Computed values

formula & space group & case & functional & remark & result \\
\hline
Ti8O13 & R-3 & - & r2SCAN+U+rVV10 & - & ΔEf -3.17 eV/atom \\
B2MgO4 & Pbcn & - & HSE06 & - & calculated Eg 7.07 eV \\
TiRhCu2 intermetallic & I4/mmm & - & r²SCAN & - & mass density 8.90 g/cc; energy relative to competing phases -7 meV atom⁻¹; atomization energy per atom 4.88 eV/atom; DOS at EF 0.43 per eV per atom \\
ZrWMoO8 & P3m1 & - & r2SCAN+D4 & - & magnetic moment 0.00 μB per atom \\
GeK2MgTe4 & I-42m & - & G0W0@r2SCAN & - & calculated Eg (G0W0) 1.71 eV \\
lithium nickel iron oxide LiNiFeO4 & P-1 & - & r²SCAN & - & volume 9.7 A^3/atom \\
NSb2Zr6 & C2/m & (10-1) surface plane & r²SCAN & - & surface energy 1.72 J/m^2 \\
Hg4Se3Te & Pmn21 & (010) surface plane & r2SCAN+rVV10 & - & surface energy 0.24 J/m^2 \\
TaBeZn intermetallic & Imma & (101) surface plane & r²SCAN & - & surface energy 2.49 J/m^2 \\
PbGaO(BO3) & Pnma & - & r²SCAN & - & calculated minimum vertical gap between the valence and conduction bands 3.80 eV \\
Ti2Be2Ga intermetallic & P4/mbm & (100) surface plane & r²SCAN & - & surface energy 2.41 J/m^2 \\
ZrOsBe4 intermetallic & F-43m & (331) surface plane & r²SCAN & may be polar & surface energy 2.69 J/m^2 \\
NdNiAl intermetallic & P-62m & pair: Al Ni & PET-OMat scaled to r2SCAN, in a cluster expansion on structures that the potential relaxed and DFT didn't & - & antisite defect fraction xAS(1000 K) from a DFT-scaled MLFF cluster expansion 0.1 %; ordering energy from an MLIP-based cluster expansion, scaled to DFT 162 meV atom⁻¹ \\
Fe4Co3 intermetallic & R-3m & - & r²SCAN & - & ΔEf -0.11 eV/atom \\
molybdenum chromium carbide Mo3Cr3C & Fd-3m & - & PBEsol & - & shear modulus 106 GPa; tensile modulus 283 GPa \\
thulium rhodium germanide Tm5Rh4Ge10 & P4/mbm & - & r²SCAN & 4f levels left out & calculated Eg 0.00 eV \\
Hf3Mn2Ga6 intermetallic & Pmmn & (011) surface plane & r²SCAN & - & surface energy 1.53 J/m^2 \\
strontium gadolinium molybdenum oxide Sr2GdMoO6 & P21/c & - & r2SCAN+U & - & magnetic moment 0.00 μB per atom \\
CuSn2Sb3 & Cc & (13-1) surface & RPBE & - & surface energy 0.34 J/m^2 \\
LiTi2Ir3 intermetallic & P-3m1 & - & r²SCAN & - & mass density 13.50 g/cc; energy relative to competing phases -54 meV atom⁻¹; atomization energy per atom 6.26 eV/atom; DOS at EF 0.09 per eV per atom \\
L21 GaHfNi2 & - & (110) surface plane & r²SCAN & on (110), with the saddle 0.57 eV below the gas & r²SCAN barrier height Eb for dissociative chemisorption of gaseous NH3 0.00 eV \\
manganese ruthenium arsenide MnRuAs & P-62m & pair: Mn Ru & a learned potential, in random cells that it relaxed and DFT didn't & - & ordering energy from a machine-learning potential, with cells relaxed by the potential rather than by DFT 142 meV atom⁻¹ \\
manganese palladium germanide MnPd3Ge2 & P-62m & - & r²SCAN & - & mass density 9.44 g/cc; energy relative to competing phases 14 meV atom⁻¹; atomization energy per atom 4.33 eV/atom; DOS at EF 0.21 per eV per atom \\
L12 TaRh3 & Pm-3m & (221) surface & r²SCAN & - & surface energy 2.83 J/m^2 \\